r²SCAN gives the a-Al0.6Ta0.4O1.9–4H-SiC interface (remark: a learned potential made the glass) a density of the insulating layer of 4.990 g/cc and an ε_inf (insulator) of 3.123. r²SCAN gives amorphous Zr0.8Hf0.2O2 on Ga2AsSb (remark: a learned potential made the glass; this method failed its lab check) a density of the insulating layer of 6.106 g/cc and an ε_inf (insulator) of 4.510. r²SCAN predicts that amorphous Mg0.9P0.1O1.15 on Si (remark: a learned potential made the glass; this method failed its lab check) has a density of the insulating layer of 2.793 g/cc and an ε_inf (insulator) of 2.703. r²SCAN predicts that the a-Si0.8Zr0.2O2–GaN interface (remark: a learned potential made the glass) has a density of the insulating layer of 2.627 g/cc and an ε_inf (insulator) of 2.398. r²SCAN gives the a-Ga0.8Al0.2O1.5–GaN interface (remark: a learned potential made the glass) a density of the insulating layer of 4.537 g/cc and an ε_inf (insulator) of 3.220. r²SCAN predicts that the a-P2Si2O9–4H-SiC interface (remark: a learned potential made the glass) has a density of the insulating layer of 2.057 g/cc and an ε_inf (insulator) of 2.039. r²SCAN gives the a-Si0.7Be0.3O1.7–MoS2 monolayer interface (remark: a learned potential made the glass; this method failed its lab check) a density of the insulating layer of 2.247 g/cc and an ε_inf (insulator) of 2.228. r²SCAN gives the a-HfSrO3–InGaP2 interface (remark: a learned potential made the glass; this method failed its lab check) a density of the insulating layer of 6.504 g/cc and an ε_inf (insulator) of 3.462. r²SCAN predicts that the a-Tm2O3–MoS2 monolayer interface (remark: a learned potential made the glass; this method failed its lab check) has a density of the insulating layer of 8.942 g/cc and an ε_inf (insulator) of 3.737. r²SCAN predicts that the a-Al0.6Hf0.4O1.46N0.16–4H-SiC interface (remark: a learned potential made the glass) has a density of the insulating layer of 5.825 g/cc and an ε_inf (insulator) of 3.468. r²SCAN gives the a-P2O5–InGaSb2 interface (remark: a learned potential made the glass; this method failed its lab check) a density of the insulating layer of 1.923 g/cc and an ε_inf (insulator) of 1.993. r²SCAN predicts that the a-Y0.8Zr0.2O1.6–GaSb interface (remark: a learned potential made the glass; this method failed its lab check) has a density of the insulating layer of 5.006 g/cc and an ε_inf (insulator) of 3.880.